Co₉Si₄B₂(110) surface (I-42m) by r²SCAN => surface formation energy 2.41 J/m2
Ba₂InO₃Br (P4/nmm) by the study of doping limits (r²SCAN, against HSE06's band edges) => n-type Fermi-level pinning position below the conduction band edge 0.28 eV, E_F − E_V at the p-type doping limit 0.83 eV
zinc-blende BeS (F-43m) by derived from a search for surface states (r²SCAN) => surface band gap as a percentage of the bulk gap at the semi-local level 92 %
YGa (Cmcm) by r²SCAN => mass per unit volume 5.51 g/cm³, energy above the convex hull of competing phases -34 meV atom⁻¹, cohesive energy per atom 4.24 eV per atom, D(E_F) 0.53 per eV per atom